TiNbCo4Al2 (R-3m) was studied in DFT (PBE), where its density equals 6.956 g/cc, its average distance from each atom to its closest neighbor equals 2.536 angstrom, its lattice parameter a equals 4.172 angstrom, its unit-cell edge length c equals 20.45 angstrom and its mean distance between the cobalt site and the 8 closest atoms equals 2.555 angstrom.